Task: estimate the DFT (PBEsol) result for LiAgIn<sub>2</sub>Se<sub>4</sub> (lithium silver indium selenide) (I-4, No. 82) (remark: doubtful).
Answer: average ε<sub>∞</sub> 7.844 and directionally averaged long-wavelength refractive index 2.801

Q: What does r2SCAN meta-GGA give for HgZn<sub>3</sub>S<sub>4</sub> (mercury zinc sulfide) (P3m1, No. 156) (under biaxial strain of -2% in the (0001) plane) (remark: doubtful)?
A: The average ε<sub>∞</sub> is 6.187 and the directionally averaged long-wavelength refractive index is 2.487.

Q: What does DFT (PBEsol) give for the Rb-Sn-Bi compound RbSnBi (P6<sub>3</sub>mc, No. 186) (remark: doubtful)?
A: The average ε<sub>∞</sub> is 19.56 and the directionally averaged long-wavelength refractive index is 4.423.

Task: estimate the N12 result for CsAuTe (Cmcm).
Answer: average ε<sub>∞</sub> 4.596 and directionally averaged long-wavelength refractive index 2.144

Q: What does DFT (PBEsol) give for SbGaO<sub>3</sub> (Pm-3m, No. 221) (remark: doubtful)?
A: The average ε<sub>∞</sub> is 11.02 and the directionally averaged long-wavelength refractive index is 3.320.

Task: estimate the DFT (PBEsol) result for Tl<sub>2</sub>CdGeS<sub>4</sub> (I-42m, No. 121) (remark: doubtful).
Answer: average ε<sub>∞</sub> 8.270 and directionally averaged long-wavelength refractive index 2.876

Task: estimate the DFT (PBEsol) result for HgMg<sub>2</sub>S<sub>2</sub>Se (P3m1, No. 156) (remark: doubtful).
Answer: average ε<sub>∞</sub> 6.732 and directionally averaged long-wavelength refractive index 2.595

Q: What does DFT (PBEsol) give for CuAgAsO<sub>3</sub> (Pc, No. 7) (remark: doubtful)?
A: The average ε<sub>∞</sub> is 7.448 and the directionally averaged long-wavelength refractive index is 2.729.

Task: estimate the DFT (PBEsol) result for NaIBr<sub>2</sub> (R-3m, No. 166) (remark: doubtful).
Answer: average ε<sub>∞</sub> 3.905 and directionally averaged long-wavelength refractive index 1.976

Task: estimate the DFT (PBEsol) result for Zn<sub>4</sub>SSe<sub>2</sub>Te (P-4m2, No. 115) (remark: doubtful).
Answer: average ε<sub>∞</sub> 7.669 and directionally averaged long-wavelength refractive index 2.769

Task: estimate the DFT (PBEsol) result for MgCd<sub>2</sub>ZnTe<sub>4</sub> (magnesium cadmium zinc telluride) (Pmm2, No. 25) (remark: doubtful).
Answer: average ε<sub>∞</sub> 8.006 and directionally averaged long-wavelength refractive index 2.829

Task: estimate the DFT (PBEsol) result for LiBa<sub>2</sub>AgP<sub>2</sub> (lithium barium silver phosphide) (P-6m2, No. 187) (remark: doubtful).
Answer: average ε<sub>∞</sub> 11.08 and directionally averaged long-wavelength refractive index 3.329